First-principles data

Task: estimate the r2SCAN meta-GGA result for SrMg2Au2 [I4/mmm].
Answer: shear modulus of elasticity 19.4 GPa, Young's modulus 52.2 GPa, Poisson's ratio 0.35, density 7.45 g/cc, bulk modulus B 56.0 GPa and elastic anisotropy (universal index) 0.18

Q: What does r2SCAN meta-GGA give for La2MgIn3 [Fmmm]?
A: The In 5p electron count per atom (filled states) is 2.3 and the EF-referenced center of mass of the occupied In 5p partial DOS is -1.95 eV.

Q: What does r2SCAN+U give for BaUNbO6 [P-31c]?
A: The ΔE to next VB (same spin) is 0.00 eV and the energy separation between the spin-up and spin-down valence-band maxima is 1.35 eV.

Task: estimate the r2SCAN meta-GGA result for Zr6C4P [Cmcm].
Answer: density of states at the Fermi level 0.18 per eV per atom

Q: What does r2SCAN meta-GGA give for low-temperature argyrodite Li6PS5I?
A: The dE_g/dP is -34.7 meV/GPa, the computed ∂Eg/∂(ln V) is 1.00 eV, the computed change in the smallest direct energy gap per unit volumetric strain is 1.00 eV and the bulk modulus B is 28.8 GPa.

Task: estimate the r2SCAN+rVV10 result for La2OSe2 [Pnma].
Answer: electron density-of-states effective mass 0.69 m₀, electron effective density of states (Nc) at 300 K 1.4e+19 per cm³, energy difference between the first and second conduction bands 0.00 eV, valence-band hole effective mass 0.98 m₀, valence-band density-of-states effective mass 1.1 m₀ and 300 K effective density of valence-band states NV 2.8e+19 per cm³

Task: estimate the r2SCAN+rVV10 shifted to the HSE06 gap result for Tl2CdNpS4 [P2/m].
Answer: refractive index n for 589 nm light polarised nearly normal to the b–c plane 3.01, nb(589 nm) 3.09 and refractive index at 589 nm at 10° to the c axis 3.19

Q: What does r2SCAN meta-GGA give for ZrRuGa [P-62m]?
A: The ε1 at 633 nm is 11 and the optical dielectric constant (imaginary part, 633 nm) is 16.

Task: estimate the r2SCAN meta-GGA result for lithium hexachloroiridate(IV) (Li2IrCl6) [Pnnm].
Answer: nearest-neighbour bond length d(Ir–Cl) 2.32 Å and nearest-neighbour bond length d(Li–Cl) 2.50 Å

Q: What does r2SCAN meta-GGA give for NbIr2Zn [I4/mmm]?
A: The reflectance dip wavelength is 500 nm and the reflectivity at the dip is 52 %.

Q: What does r2SCAN meta-GGA give for ZrPt2Zn [Fm-3m]?
A: The Zr 4d electron count per atom (filled states) is 3.1, the EF-referenced center of mass of the occupied Zr 4d partial DOS is -3.48 eV, the Pt 5d electron count per atom (filled states) is 9.0, the EF-referenced center of mass of the occupied Pt 5d partial DOS is -3.72 eV, the Zn 3d electron count per atom (filled states) is 10 and the EF-referenced center of mass of the occupied Zn 3d partial DOS is -7.50 eV.

Task: estimate the r2SCAN meta-GGA result for CaAu6In [Pm-3].
Answer: zz component of the Ca electric-field-gradient tensor in its principal axis system 0.00 ×10²¹ V/m² and zz component of the In electric-field-gradient tensor in its principal axis system 0.00 ×10²¹ V/m²